Calculated properties

At the DFT-r2SCAN level, a Zn atom (neighbours O at 1.89, 1.90 and 1.92 Å; nearest metal Zn at 2.89 Å; 2.37 Å from the defect) at interstitial H (charge 0; as H on metal; nearest metals Zn at 1.8 Å, Zn at 2.4 Å, Ga at 2.4 Å, In at 2.5 Å and In at 2.9 Å) in am-InGaZnO4 (remark: a learned potential made the glass; the isotropic part lacks core polarization; this form is never the stable one in HSE06) shows a Fermi contact term a_iso for ⁶⁷Zn of -14.6 MHz, a smallest-magnitude principal component of the zinc-67 hyperfine interaction of -13.7 MHz, a zinc-67 principal hyperfine parameter A of intermediate magnitude of -14.0 MHz and a largest-magnitude principal value of the ⁶⁷Zn hyperfine tensor of -16.1 MHz.
At the DFT-r2SCAN level, a Zn atom (neighbours O at 1.97, 2.00, 2.04 and 2.05 Å; H at 2.11 Å; nearest metal Zn at 2.85 Å; 2.11 Å from the defect) at interstitial H (charge 0; as H on metal; nearest metals Zn at 1.6 Å, Zn at 2.1 Å, Zn at 2.8 Å, Zn at 3.2 Å and In at 3.3 Å) in In-Ga-Zn oxide (amorphous, 1:1:2 metal atomic ratio) (remark: a learned potential made the glass; the structure isn't a minimum in HSE06; the isotropic part lacks core polarization; this form is never the stable one in HSE06) shows a Fermi contact term a_iso for ⁶⁷Zn of -23.8 MHz, a smallest-magnitude principal component of the zinc-67 hyperfine interaction of -20.9 MHz, a zinc-67 principal hyperfine parameter A of intermediate magnitude of -22.0 MHz and a largest-magnitude principal value of the ⁶⁷Zn hyperfine tensor of -28.5 MHz.
At the DFT-r2SCAN level, a Zn atom (neighbours O at 1.96, 2.01 and 2.06 Å; nearest metal Zn at 2.77 Å; 3.25 Å from the defect) with the most spin in its sphere at an O vacancy holding one H (charge 0; as H on metal; the missing O was bonded to 4 Zn; nearest metals Zn at 1.8 Å, Zn at 1.8 Å, Zn at 2.2 Å, Zn at 2.7 Å and Zn at 3.3 Å) in a-Ga-Zn-O (cation ratio Ga:Zn = 1:5) (remark: not checked against measurements; a learned potential made the glass; it may ionize in a larger cell; the isotropic part lacks core polarization; this form is never the stable one in HSE06) shows a Fermi contact term a_iso for ⁶⁷Zn of 385 MHz, a smallest-magnitude principal component of the zinc-67 hyperfine interaction of 373 MHz, a zinc-67 principal hyperfine parameter A of intermediate magnitude of 377 MHz and a largest-magnitude principal value of the ⁶⁷Zn hyperfine tensor of 406 MHz.
At the DFT-r2SCAN level, a Zn atom (neighbours O at 1.90, 1.97, 2.03 and 2.27 Å; H at 1.85 Å; nearest metal Zn at 2.91 Å; 1.85 Å from the defect) at interstitial H (charge 0; as H on metal; nearest metals Zn at 1.7 Å, Zn at 1.9 Å, Ga at 2.9 Å, Zn at 3.6 Å and Ga at 3.7 Å) in a-Ga-Zn-O (cation ratio Ga:Zn = 1:2) (remark: a learned potential made the glass; the structure isn't a minimum in HSE06; the isotropic part lacks core polarization; this form is never the stable one in HSE06) shows a Fermi contact term a_iso for ⁶⁷Zn of -38.9 MHz, a smallest-magnitude principal component of the zinc-67 hyperfine interaction of -27.5 MHz, a zinc-67 principal hyperfine parameter A of intermediate magnitude of -38.7 MHz and a largest-magnitude principal value of the ⁶⁷Zn hyperfine tensor of -50.5 MHz.
At the LAK on r2SCAN geometries level, a Zn atom (neighbours O at 1.88, 1.96, 2.03 and 2.06 Å; nearest metal Zn at 2.80 Å; 2.29 Å from the defect) at an O vacancy (charge +1; the missing O was bonded to 1 Ga and 3 Zn; nearest metals Zn at 1.8 Å, Zn at 2.1 Å, Zn at 2.3 Å, Ga at 2.7 Å and Zn at 2.9 Å) in In-Ga-Zn oxide (amorphous, 1:3:6 metal atomic ratio) (remark: not checked against measurements; a learned potential made the glass; the isotropic part lacks core polarization; this form is never the stable one in HSE06) shows a Fermi contact term a_iso for ⁶⁷Zn of -6.6 MHz, a smallest-magnitude principal component of the zinc-67 hyperfine interaction of -5.8 MHz, a zinc-67 principal hyperfine parameter A of intermediate magnitude of -6.6 MHz and a largest-magnitude principal value of the ⁶⁷Zn hyperfine tensor of -7.4 MHz.